Calculated properties

HSEsol run on copper zinc telluride (CuZnTe2) (P3m1, trigonal), (11-20)-oriented surface, 6.2 Å thick film (remark: doubtful: it includes the strain energy of another functional's geometry) finished: surface energy = 0.4 J/m^2
r2SCAN meta-GGA run on lanthanum copper selenide (La6CuSe5) (C2/m, monoclinic), neutral vacancy on the Se sublattice (V_Se) (site 3 of 3), 36-atom supercell, elemental reference states finished: energy of formation = 5.1 eV
r2SCAN+D3(BJ) run on Au2Zn3 intermetallic (P-3m1, trigonal), (0001)-oriented surface, 10.6 Å thick film finished: surface energy = 1.3 J/m^2
DFT-LDA run on SrNiSiN (P4/nmm, tetragonal) finished: density of states N(E) averaged over approximately EF ± 0.2 eV = 0.367 states/eV per atom
r2SCAN meta-GGA run on YScInAl (P4mm), neutral Sc-on-Y antisite, 32-atom cell finished: mean outward NN displacement Δr around the defect = -0.039 Å, maximum host-atom displacement = 0.064 Å
r2SCAN meta-GGA run on chromium nitride (Cr4N) (Fdd2, orthorhombic), (010)-oriented surface, 9.2 Å thick film finished: density of states N(E) averaged over approximately EF ± 0.2 eV = 0.874 states/eV per atom
DFT-LDA run on In2PAs (Pca2_1, orthorhombic), neutral vacancy on the P sublattice (V_P), 32-atom supercell, elemental reference states (remark: doubtful: it includes the strain energy of another functional's geometry) finished: energy of formation = 1.8 eV
r2SCAN meta-GGA run on strontium bismuth fluoride (Sr2BiF2) (I4/mmm, tetragonal), neutral vacancy on the Bi sublattice (V_Bi), 25-atom supercell, elemental reference states finished: energy of formation = 1.3 eV
DFT (PBEsol) run on Pd3In intermetallic (P6_3/mmc, hexagonal), (0001)-oriented surface, 20.4 Å thick film finished: surface energy = 1.4 J/m^2
PET-MAD-S 1.6 (machine-learned potential) run on Hf2Au3Cu (P4mm) finished: lowest optical-branch frequency at the BZ center (negative for an imaginary mode) = 56.94 cm⁻¹
r2SCAN meta-GGA run on Fe3Al2Si3 (P-1), Tl substituting for Al (15-fold site), 1 in 8 finished: substitution energy = 2.9 eV
r2SCAN meta-GGA run on NbVO5 (P4/nmm), (100) surface, 13.5 Å film finished: CBM depth below vacuum = 5.7 eV
HSE06 hybrid DFT run on sodium calcium indium phosphide (Na3Ca3InP4) (P6_3mc, hexagonal), neutral antisite Ca on the Na sublattice (Ca_Na), 44-atom supercell, elemental reference states (remark: doubtful: it includes the strain energy of another functional's geometry) finished: energy of formation = -0.1 eV
DFT (PBEsol) run on HfMn4Ga intermetallic (F-43m, cubic) finished: density of states N(E) averaged over approximately EF ± 0.4 eV = 1.268 states/eV per atom, spin polarization near the Fermi level = 14.89 %, largest local spin magnetic moment μ_spin = 0.284 μB
DFT (PBEsol) run on Mg2ZnHgSSe3 (Pm) finished: effective mass of electrons = 0.10 mₑ
r2SCAN meta-GGA run on Cu4Zn2SnPbS8 (Pm, monoclinic) finished: density of states N(E) averaged over approximately EF ± 0.4 eV = 0.234 states/eV per atom, E_mix (ref. Cu2ZnSnS4 and Cu2ZnPbS4, both Pmn21) = 1.016 meV per atom
HSE06 hybrid DFT run on double perovskite CaHe2ZrF6, neutral vacancy on the He sublattice (V_He), 40-atom supercell, elemental reference states (remark: doubtful: it includes the strain energy of another functional's geometry) finished: energy of formation = 0.0 eV
DFT (PBEsol) run on calcium zinc silicide (CaZnSi) (P6_3/mmc, hexagonal), substitutional Li impurity at the Zn site (Li_Zn), 1 in every 8 substituted finished: substitution energy = 0.5 eV
DFT-LDA run on cesium potassium cadmium antimonide (CsKCd2Sb2) (P-3m1, trigonal), neutral antisite Sb on the Cd sublattice (Sb_Cd), supercell size: 24 atoms (remark: doubtful: the moment doesn't fit the electron count, so bands are partly filled on this k-mesh) finished: net spin magnetisation per cell = 0.589 μB, largest local spin magnetic moment μ_spin = 0.262 μB
DFT (PBEsol) run on Sn4Si3Ge (P3m1, trigonal) finished: formation energy from the elements = 0.1 eV/atom
r2SCAN meta-GGA run on PdCuZnAl intermetallic (F-43m, cubic), (110)-oriented surface, 10.6 Å thick film (remark: doubtful: the k-mesh, or the interpolation on it, may be too coarse) finished: density of states N(E) averaged over approximately EF ± 0.2 eV = 0.309 states/eV per atom
DFT (PBEsol) run on NaBa3Ru2O9 (P-3m1), neutral Na-on-Ba antisite (site 1 of 2), 30-atom cell finished: density of states N(E) averaged over approximately EF ± 0.4 eV = 0.575 states/eV per atom
HSE06 hybrid DFT run on Rb2MnHgCl6 (R-3), (11-20) surface, 10.9 Å film (remark: not the ground state) finished: ionization potential = 7.2 eV
HSEsol run on RbMgSbBr6 (P312), (11-20) surface, 3.5 Å film (remark: doubtful: the cell's symmetry or starting geometry may have kept it from a lower structure) finished: calculated Eg = 2.8 eV
HSE06 hybrid DFT run on ScAgV2O7 (C2), Mo substituting for V, 1 in 6 finished: a-axis length = 7.280 Å, lattice constant b = 8.691 Å, lattice parameter c = 4.990 Å, avg. dopant–NN distance (4 neighbors) = 1.816 Å, relative variation of the volume per atom = 1.401 %
vdW-DF-cx run on cobalt copper fluoride (CoCuF6) (C2/m, monoclinic) (remark: doubtful) finished: largest local spin magnetic moment μ_spin = 2.686 μB
r2SCAN meta-GGA run on Rh3Co7 (Amm2), (110) surface, 3.9 Å film finished: density of states N(E) averaged over approximately EF ± 0.2 eV = 0.743 states/eV per atom, spin polarization near the Fermi level = -47.33 %, largest local spin magnetic moment μ_spin = 2.206 μB
DFT (PBEsol) run on IrRh3Cu3 intermetallic (P6_3/m, hexagonal) finished: bulk modulus B = 244 GPa
rVV10 run on tungsten molybdenum vanadium telluride (WMo2VTe8) (P-6m2, hexagonal), substitutional Sb impurity at the W site (Sb_W), 1 in every 4 substituted (remark: doubtful) finished: substitution energy = 2.1 eV
DFT (PBEsol) run on Fe3Pt2Pd3 (P-4m2), Zn substituting for Pt (next to 4 Fe and 8 Pd), 12.5% Zn finished: density of states N(E) averaged over approximately EF ± 0.4 eV = 0.905 states/eV per atom, spin polarization near the Fermi level = -47.55 %, net spin magnetisation per cell = 41.49 μB, largest local spin magnetic moment μ_spin = 2.985 μB
r2SCAN+SOC run on palladium gallium germanide (Pd8Ga2Ge) (Immm, orthorhombic), (010)-oriented surface, 10.5 Å thick film finished: density of states N(E) averaged over approximately EF ± 0.2 eV = 0.397 states/eV per atom
r2SCAN meta-GGA run on Pt2Ni3Al5 (P4/mmm), neutral Ni vacancy (14-fold site), 40-atom cell, from the pure elements finished: energy of formation = 1.1 eV